First-principles data

According to LAK, the neutral oxygen vacancy (VO) (site 1 of 6) in orthorhombic ordered Hf₀.₇₅Zr₀.₂₅O₂ [No. 38] (24-site supercell, all Δμ = 0 relative to the elemental phases) (remark: doubtful: it includes the strain energy of another functional's geometry) has an energy of formation of 6.61 eV.

At the DFT-PBEsol level, the neutral barium vacancy (VBa) in orthorhombic BaCl₂ [No. 62] (24-atom host supercell, Cl-rich regime) shows an energy of formation of 0.89 eV.

According to PET-OMat-S (machine-learned potential), a neutral S-on-Mo antisite in NbMoS4 [P-3m1] (36-atom cell, from the pure elements) (remark: doubtful: it includes the strain energy of another functional's geometry) has an energy of formation of 6.18 eV.

At the DFT-PBE level, the neutral chromium vacancy (VCr) in rhombohedral TiCrC₂ (titanium chromium carbide) [No. 166] (28-site supercell, all Δμ = 0 relative to the elemental phases) (remark: doubtful: it includes the strain energy of another functional's geometry) shows an energy of formation of 4.52 eV.

At the SCAN level, a neutral arsenic antisite on the aluminum site (AsAl) (site 3 of 5) in triclinic Al₅As₄GaSb₂ [No. 1] (24-site supercell, all Δμ = 0 relative to the elemental phases) (remark: doubtful: it includes the strain energy of another functional's geometry) shows an energy of formation of 2.36 eV.

At the DFT-PBE level, the neutral copper vacancy (VCu) in L11 CuPt (32-atom host supercell, Cu-rich regime) (remark: doubtful: it includes the strain energy of another functional's geometry) shows an energy of formation of 1.22 eV.

According to DFT-PBEsol, a neutral Br vacancy in SrHBr [P4/nmm] (24-atom cell, from the pure elements) has an energy of formation of 4.03 eV.

According to DFT (LDA), a neutral germanium antisite on the tellurium site (GeTe) (site 4 of 4) in hexagonal GeSb₄Te₇ [No. 164] (36-site supercell, all Δμ = 0 relative to the elemental phases) has an energy of formation of 1.47 eV.

According to DFT (r2SCAN), a neutral B interstitial in HfTiMo2Si4 [C2/m] (32-atom cell, from the pure elements) has an energy of formation of 0.55 eV.

At the rev-vdW-DF2 level, a neutral Hg-on-Se antisite (next to 4 Hg) in Cd3Hg2S3Se2 [R3m] (40-atom cell, from the pure elements) (remark: doubtful: it includes the strain energy of another functional's geometry) shows an energy of formation of 1.68 eV.

According to DFT-PBE, a neutral germanium antisite on the silicon site (GeSi) (site 2 of 4) in monoclinic ordered PtGe₀.₃₇₅Si₀.₆₂₅ [No. 6] (32-site supercell, all Δμ = 0 relative to the elemental phases) has an energy of formation of 0.37 eV.

According to DFT-PBE, the neutral sulfur self-interstitial (Sᵢ) in sulvanite-type Cu₃S₄Ta (32-site supercell, all Δμ = 0 relative to the elemental phases) has an energy of formation of 1.37 eV.

According to WC, the neutral oxygen vacancy (VO) (next to 3 Mg and 1 Ti) in monoclinic Mg₄ZrTiO₈ (magnesium zirconium titanium oxide) [No. 12] (28-site supercell, all Δμ = 0 relative to the elemental phases) (remark: doubtful: it includes the strain energy of another functional's geometry) has an energy of formation of 6.46 eV.

According to DFT-PBEsol, the neutral aluminum vacancy (VAl) in cubic ordered Ga₀.₂₅Al₀.₇₅N [No. 215] (32-site supercell, all Δμ = 0 relative to the elemental phases) has an energy of formation of 9.40 eV.

At the DFT-PBEsol level, a neutral aluminum antisite on the copper site (AlCu) in orthorhombic intermetallic AgCuAl [No. 44] (27-site supercell, all Δμ = 0 relative to the elemental phases) shows an energy of formation of 0.40 eV.

At the DFT-PBE level, a neutral Si vacancy (next to 3 Mo, 5 Si and 2 W) in WMoSi4 [C2/m] (36-atom cell, from the pure elements) (remark: doubtful: it includes the strain energy of another functional's geometry) shows an energy of formation of 2.54 eV.

At the MACE-MPA-0 (machine-learned potential) level, the neutral phosphorus vacancy (VP) (next to 1 Al, 2 Ga and 1 In) in monoclinic In₂Ga₂AlP₅ (indium gallium aluminum phosphide) [No. 8] (30-site supercell, all Δμ = 0 relative to the elemental phases) shows an energy of formation of 2.61 eV.

According to optB88-vdW, the neutral germanium vacancy (VGe) in cubic ordered Sn₀.₁₂₅Si₀.₃₇₅Ge₀.₅ [No. 215] (32-site supercell, all Δμ = 0 relative to the elemental phases) (remark: doubtful: it includes the strain energy of another functional's geometry) has an energy of formation of 1.55 eV.

According to optB88-vdW, the neutral zinc vacancy (VZn) (site 1 of 3) in trigonal ordered Mg₀.₅Zn₀.₅O [No. 156] (48-site supercell, all Δμ = 0 relative to the elemental phases) (remark: doubtful: it includes the strain energy of another functional's geometry) has an energy of formation of 5.18 eV.

According to DFT (LDA), the neutral selenium vacancy (VSe) (site 2 of 4) in trigonal MoSSe [No. 156] (36-site supercell, all Δμ = 0 relative to the elemental phases) (remark: doubtful: it includes the strain energy of another functional's geometry) has an energy of formation of 2.90 eV.

According to optB88-vdW, a neutral tin antisite on the germanium site (SnGe) in tetragonal La₄InSnGe₄ (lanthanum indium tin germanide) [No. 83] (30-site supercell, all Δμ = 0 relative to the elemental phases) (remark: doubtful: it includes the strain energy of another functional's geometry) has an energy of formation of 0.53 eV.

According to DFT-PBEsol, a neutral N vacancy (next to 3 Hf and 3 Nb) in Hf3Nb2CN4 [R-3m] (40-atom cell, from the pure elements) (remark: doubtful) has an energy of formation of 2.21 eV.

At the DFT-PBE level, a neutral Sb-on-Ti antisite in TiSb2 [I4/mcm] (24-atom cell, Sb-rich) (remark: doubtful: it includes the strain energy of another functional's geometry) shows an energy of formation of 2.14 eV.

At the WC level, the neutral gallium vacancy (VGa) (site 2 of 2) in rhombohedral Ga₂AlInO₆ (gallium aluminum indium oxide) [No. 146] (40-site supercell, all Δμ = 0 relative to the elemental phases) (remark: doubtful: it includes the strain energy of another functional's geometry) shows an energy of formation of 9.43 eV.

According to PBE+D3, the neutral selenium vacancy (VSe) (site 1 of 5) in monoclinic In₆SSe₅ [No. 8] (36-site supercell, all Δμ = 0 relative to the elemental phases) (remark: doubtful: it includes the strain energy of another functional's geometry) has an energy of formation of 2.13 eV.

At the RPBE level, the neutral oxygen vacancy (VO) (site 3 of 6) in orthorhombic ordered Hf₀.₂₅Zr₀.₇₅O₂ [No. 38] (24-site supercell, all Δμ = 0 relative to the elemental phases) shows an energy of formation of 6.02 eV.

According to PET-OMat-S (machine-learned potential), a neutral Cu vacancy in PtCu3 [Pm-3m] (32-atom cell, Cu-rich) has an energy of formation of 1.30 eV.

At the PET-OMat-S (machine-learned potential) level, a neutral In-on-Al antisite in In3AlO6 [R3] (40-atom cell, from the pure elements) shows an energy of formation of 3.74 eV.

According to r2SCAN+rVV10, a neutral Bi vacancy (site 2 of 3) in Bi3SbSTe5 [P1] (30-atom cell, from the pure elements) (remark: doubtful: it includes the strain energy of another functional's geometry) has an energy of formation of 1.75 eV.

According to PBE+D3(BJ), the neutral molybdenum vacancy (VMo) (site 2 of 4) in monoclinic ordered MoS₁.₇₅Se₀.₂₅ [No. 6] (24-site supercell, all Δμ = 0 relative to the elemental phases) has an energy of formation of 6.06 eV.

At the rev-vdW-DF2 level, a neutral selenium antisite on the tungsten site (SeW) in trigonal MoSSe₃W [No. 156] (24-site supercell, all Δμ = 0 relative to the elemental phases) shows an energy of formation of 4.96 eV.

At the DFT (LDA) level, a neutral silicon antisite on the titanium site (SiTi) in rhombohedral C₅Si₄Ti [No. 160] (40-site supercell, all Δμ = 0 relative to the elemental phases) (remark: doubtful: it includes the strain energy of another functional's geometry) shows an energy of formation of -0.10 eV.